DFT results

SiCl3 adsorbed on Si-terminated PtSi(011) (axes b < a < c) was studied in rev-vdW-DF2, where its shortest silicon-silicon bond from adsorbate to surface equals 2.35 Å and its Cl-Si bond length of the adsorbed species equals 2.06 Å.
Within LAK on r²SCAN geometries, an In atom (bonded to 6 O; 2.57 Å from the defect) at interstitial H (charge +1; as a hydroxyl; nearest metals In at 2.5 Å, In at 2.6 Å, In at 2.8 Å, In at 2.9 Å and In at 2.9 Å) in amorphous In-Ga-Zn oxide (In:Ga:Zn = 10:1:1) (remark: such values missed their lab check, which had only other elements; a learned potential made the glass; the structure isn't a minimum in HSE06; includes a lasting rearrangement of the glass) is found to have a QCC C_Q for In-115 of 156 MHz.
Within ωB97X-D3(BJ), gaseous Ta(OMe)2⁺ (triplet, cation of: dimethoxotantalum) (remark: a ground state's spin is unsure) is found to have a Hirshfeld charge on Ta of 0.96 e, a Hirshfeld charge per OMe ligand of 0.02 e, an integrated spin density on the Ta atom (Hirshfeld partitioning) of 1.94 and a Hirshfeld spin population on each methoxy ligand of 0.03.
One fluorine atom captured by a single vacancy in platinum (Pt) in Fm-3m, #225 (exposed to HF and H2 at 1 bar each, equilibrium vacancy population, compound formation suppressed) was studied in RPBE on rescaled r²SCAN geometries (remark: not checked against measurements; run without spin, though r2SCAN would give the crystal moments), where its log10 of the fluorine solubility (atoms per host atom) at 100 °C equals -48.2, its log10 of the fluorine solubility (atoms per host atom) at 400 °C equals -28.3 and its log10 of the fluorine solubility (atoms per host atom) at 800 °C equals -19.0.
Within r²SCAN + SOC, L12 HfIr3 (remark: not checked against measurements) is found to have a G/A (ballistic) across (001) of 0.845 ×10¹⁵ S/m², a G/A (ballistic) across (110) of 0.824 ×10¹⁵ S/m², a G/A (ballistic) across (111) of 0.827 ×10¹⁵ S/m² and an average Sharvin conductance per unit area over all plane orientations of 0.834 ×10¹⁵ S/m².
the gas-phase dissociative ionization e⁻ + SnMe3(OPh) → SnMe2(OPh) + CH3⁺ + 2 e⁻ was studied in PBE0-D3(BJ)//ωB97X-D3(BJ) (remark: not checked against measurements), where its thermochemical onset at 0 K equals 12.83 eV.
Within r²SCAN+rVV10//rev-vdW-DF2, NH2 adsorbed on Mo(110) precovered with 1.7 (CH3)3CN per nm² (1.75 nm² cell) (remark: the same calculation in rev-vdW-DF2 missed its lab check on clean surfaces; the clean surface's cell may differ in width) is found to have an adsorption energy penalty vs. the clean surface (positive = weaker binding) of -0.01 eV.
Within HSE06 on r²SCAN+rVV10 geometries, hexagonal 4H-SrTiO3 (at equilibrium lattice parameters) (remark: not checked against measurements; the 4H hexagonal cell's phonons weren't tested) is found to have an energy relative to perovskite of 389.4 meV per formula unit.
Within PBE0-D3(BJ), gaseous SbFCl2 is found to have a Sb-F bond length (central atom to ligand) of 1.898 Å, a Sb-Cl bond length (central atom to ligand) of 2.327 Å, an intrinsic atomic orbital partial charge on the central antimony of 1.30 e and a Q_Bader of the central Sb of 1.79 e.
A vacancy of N next to interstitial H in beta-Si3N4 in P63/m (charge -3, Cs symmetry, local vibrational mode: the highest of 2, mainly a stretch of Si-H) was studied in r²SCAN (remark: the neighbours' giving way would lower it by roughly 1%), where its anharmonic fundamental wavenumber without mode coupling equals 1705 cm^-1, its anharmonic first-overtone frequency equals 3352 cm^-1, its anharmonically corrected fundamental band position after H-to-D exchange equals 1236 cm^-1, its anharmonic H/D frequency ratio equals 1.380 and its relative anharmonic shift from the harmonic wavenumber equals -3.6 %.
The reaction La* + 3 F* + HI(g) → La vacancy + LaF2I(g) + HF(g) at a top La atom (originally bonded to 9 F) on LaF3(0001) (1.33 nm² surface cell) was studied in rev-vdW-DF2//r²SCAN+rVV10 (remark: r2SCAN+rVV10 missed its lab check on which materials etch), where its overall reaction energy, normalized per atom removed equals 5.41 eV.
Within r²SCAN, an O atom (bonded to 1 In, 2 Ga and 1 Zn; 2.98 Å from the defect) at interstitial H (charge -1; as H on metal; nearest metals Ga at 1.8 Å, In at 2.0 Å, Ga at 2.9 Å, In at 2.9 Å and In at 3.0 Å) in a-InGaZnO4 (remark: such values missed their lab check; a learned potential made the glass; usually not the lowest form at this charge) is found to have a ¹⁷O QCC (C_Q) of 3.39 MHz and an EFG tensor asymmetry of 0.66.
The reaction Hf* + F* + H(Me2amd)(g) → Hf(Me2amd)* + HF(g) (Me2amd = N,N'-dimethylacetamidinate) at a top Hf atom (originally bonded to already come out onto the surface, 6.3 Å from its site, and has 6 F) on fluorinated m-HfO2(-111) with 18.3 F/nm² (for a reconstructed variant of the surface, lateral cell area 1.31 nm²) was studied in HSE06-D3(BJ)//r²SCAN+rVV10 (remark: not checked against measurements; the surface has many rebuilt forms, and lower ones may exist; the surface is metastable, as it has a lower form), where its reaction energy of ligand uptake equals -0.14 eV.
Zr single atom on pristine 1H-phase NbS2 monolayer, free-standing was studied in r²SCAN+rVV10 on rev-vdW-DF2 geometries (remark: not checked against measurements; noisy, as this method makes the sheet falsely magnetic), where its through-plane migration barrier across the sheet from the landing site equals 3.64 eV.
Within ωB97M-V without VV10//ωB97X-D3(BJ), gaseous AsCl (name: arsenic monochloride) (remark: not checked against measurements) is found to have a mean electronic polarisability at zero frequency of 6.77 Å³.
Within rev-vdW-DF2//r²SCAN+rVV10, acetone adsorbed on amorphous SiO2 with 2.1 OSiMe3 and 2.1 OH per nm² (coverage 0.69 per nm², reacted: C4H9O (with CH3 from the surface, on Si)) (remark: not checked against measurements; one small patch, and a learned potential made the glass; the surface is metastable, as it has a lower form; other products may be lower) is found to have a ΔE_ads, reactive, from the gas phase (exothermic < 0) of -1.52 eV.
Within ωB97M-V//PBE0-D3(BJ), the gas-phase reaction Cu(dmap)2 → CuH(dmap) + CH3N(CH3)CH2C(CH3)O (dmap: 1-dimethylamino-2-propoxide) (remark: not checked against measurements) is found to have a molar enthalpy of reaction at 298 K of 194.5 kJ/mol.
Interstitial Co in wurtzite GaN in P63mc (charge +2, spin 3/2, about C3v symmetry) was studied in DD-PBE0 on HSE06 geometries, where its total net spin on cobalt atoms equals 2.47 electrons, its total net spin on gallium atoms equals 0.05 electrons and its total net spin on nitrogen atoms equals 0.48 electrons.
Within r²SCAN, an interstitial La atom in amorphous hydrogenated silicon nitride, a-SiN:H, containing 20 at.% H (charge +1 e, most stable site in each amorphous cell, cell-averaged) (remark: the glass is a bond-switching model; the guest binds to a flaw of the glass in some cells) is found to have a QTAIM charge of La of 2.08 e and a total spin moment M_tot of 0 μ_B.
Within PBEsol + defect scattering theory, a N_i center in iridium (Ir) in Fm-3m, #225 is found to have a Δρ0/c in the dilute limit of 3.82 μΩ cm per at.%.
Interstitial Si in diamond-cubic Ge in Fd-3m (neutral) was studied in HSE06 (remark: from a small supercell, whose images affect the defect strongly), where its minimum principal value of the onsite force-constant tensor Φii of the silicon atom equals 4.6 eV/Å², its middle eigenvalue of the on-site force-constant matrix of Si equals 7.7 eV/Å² and its on-site force constant of Si along the stiffest direction equals 12.4 eV/Å².
loss of one H atom from adsorbed SiH2Cl to the surface, forming SiHCl* and H*, on Si-terminated WSi2(112) in the tetragonal phase was studied in harmonic transition-state theory on rev-vdW-DF2 (remark: this method missed its lab check on barriers), where its log10(kf/s⁻¹) at 200 °C equals 7.1, its log10(kf/s⁻¹) at 300 °C equals 7.9, its log10(kf/s⁻¹) at 400 °C equals 8.5 and its log10(k_rev/s⁻¹) at 300 °C, per site at unit coverages equals 4.9.
O interstitial in amorphous Ga-Zn-O (Ga:Zn = 2:1) (at a site where it rests at charge 0 as a peroxide ion, with O bonded to Zn at 1.94 Å, Ga at 2.20 Å, and O bonded to Ga at 1.90 Å, Zn at 2.00 Å) was studied in HSE06 (remark: a learned potential made the glass; not checked against measurements, and a related check on crystals missed; a single hole may be bound too weakly; one site in one model), where its charge-state transition level (0/-) under the CBM equals 0.83 eV, its charge-state transition level (-/2-) under the CBM equals 1.72 eV, its charge-state transition level (0/-) referenced to the VBM equals 2.44 eV and its charge-state transition level (-/2-) referenced to the VBM equals 1.55 eV.
Within optB88-vdW//r²SCAN+rVV10, the reaction MoCl5 → MoCl4* + Cl* at a full inhibitor layer of 1,2,4-triazole (bound by triazole + OH* → C2H2N3* + H2O; 2.7 per nm²) on amorphous Al2O3 with 7.2 OH per nm² (1.11 nm² cell) (remark: not checked against measurements; one patch of a glass that a learned potential made; the slab has a lower form) is found to have a reaction energy from the separated reactants to the adsorbed products of -1.71 eV.
a perovskite SrTiO3/SrSnO3 (111) superlattice (3:1 cation layers per repeat, no external stress) was studied in HSE06 on r²SCAN+rVV10 geometries (remark: not checked against measurements), where its total energy relative to the perovskite end members (0.75 SrTiO3 + 0.25 SrSnO3) equals 41.8 meV per formula unit.
Rh_Pt point defect in suspended monolayer 1T-PtS2 was studied in r²SCAN+rVV10 + SOC (remark: such values missed their lab check), where its charge-state transition level (+/0) referenced to the VBM equals -0.26 eV, its charge-state transition level (+/0) under the CBM equals 2.27 eV, its vacuum-aligned ε(+1/0) equals -6.86 eV, its charge-state transition level (0/-) referenced to the VBM equals 0.70 eV, its charge-state transition level (0/-) under the CBM equals 1.32 eV and its vacuum-aligned ε(0/-1) equals -5.90 eV.
an isolated pair of neutral N and Cu atoms (lowest electronic state found, the interaction energy over the bare nuclei's repulsion) was studied in scalar-relativistic r²SCAN (remark: not checked against measurements), where its ratio of the interatomic potential to the unscreened nuclear Coulomb repulsion at 0.9 Å equals 0.0123, its ratio of the interatomic potential to the unscreened nuclear Coulomb repulsion at 1 Å equals 0.00791, its ratio of the interatomic potential to the unscreened nuclear Coulomb repulsion at 1.1 Å equals 0.00471, its ratio of the interatomic potential to the unscreened nuclear Coulomb repulsion at 1.2 Å equals 0.00244, its ratio of the interatomic potential to the unscreened nuclear Coulomb repulsion at 1.3 Å equals 0.000884 and its ratio of the interatomic potential to the unscreened nuclear Coulomb repulsion at 1.4 Å equals -0.000143.
An O atom (of a hydroxyl; neighbours Zn at 2.01 Å (which has 5 O), Zn at 2.04 Å (4 O), Zn at 2.08 Å (5 O); H at 1.007 Å; 1.01 Å from the defect) at interstitial H (charge +1; as a hydroxyl; nearest metals Zn at 2.3 Å, Zn at 2.3 Å, Zn at 2.5 Å, In at 2.6 Å and In at 2.7 Å) in amorphous 3:1:2 indium-gallium-zinc oxide (1 eV smearing, energy calibration from the experimental ZnO peak position) was studied in r²SCAN with a full core hole (remark: not checked against measurements; a learned potential made the glass), where its cross-section at the top of the only O K-edge NEXAFS peak equals 1.45 Mb.
A F_C center in cubic diamond (carbon) (q = +2, S = 1/2, approximately C_3v symmetry) was studied in DD-PBE0 on HSE06 geometries, where its total net spin on carbon atoms equals 0.94 electrons and its total net spin on fluorine atoms equals 0.06 electrons.
A surface Ta atom (bonded to 5 N, and to F of the adsorbate; 0.5 Å below the adsorbate-free surface's top heavy atom; one of 2 alike) beside reacted F2 (split into 2 × F (on Ta)) on clean c-TaN(100) with a distorted structure (adsorbate coverage of 0.65 per nm²) was studied in RPBE ΔSCF on r²SCAN+rVV10 geometries (remark: its lab check passed, but had no case like this; the thin slab distorts; the surface is metastable, as it has a lower form; the slab is probably too thin, so it may be 0.4 eV off; its calibration, in a metal, may not carry over; other products may be lower), where its Ta 4f7/2 core-level binding energy relative to EF (calibrated against one experimental peak) equals 24.14 eV.
Within LAK + Landauer transport, the Σ9 (111)/(-1-15)[1-10] asymmetric tilt grain boundary in fcc Au (remark: the same calculation in r2SCAN missed its lab check) is found to have a RA of 0.226 fΩ m², a mean electron reflection probability for incidence from the (111) grain of 15.0 %, a mean electron reflection probability for incidence from the (-1-15) grain of 17.6 % and a ballistic Landauer conductance per unit area of 0.7229 ×10¹⁵ S/m².
Within r²SCAN+rVV10, HNMe2 adsorbed on hydroxylated β-Ga2O3(010), with 5.8 terminal OH and 5.8 bridging OH per nm² (adsorbed without dissociation, 0.73/nm²) is found to have a net charge of the adsorbed species by Bader partitioning of 0.12 e and a ΔE_vac on adsorption of -0.43 eV.